{"compound": "monoclinic (P21/c) Hf0.75Zr0.25O2 with Ti on 3.12% of the cation sites", "system": "stress-free, one quasi-random Hf23Zr8TiO64 cell", "method": "r2SCAN+rVV10", "average AIM (Bader) charge of Ti [e]": 2.35, "average AIM (Bader) charge of Hf [e]": 2.72, "average AIM (Bader) charge of Zr [e]": 2.68, "average AIM (Bader) charge of O [e]": -1.35}
{"compound": "Co on Si's site near the interface of pseudomorphic Si0.75Ge0.25 on Si(001)", "system": "2.1 Å inside the Si0.75Ge0.25 layer from interface no. 1, 4-fold Si coordination", "method": "TASK", "remark": "one site in one model", "energy of the 0/-1 transition level relative to the valence-band edge of Si0.75Ge0.25 [eV]": 0.24, "energy of the -1/-2 transition level relative to the valence-band edge of Si0.75Ge0.25 [eV]": 0.68}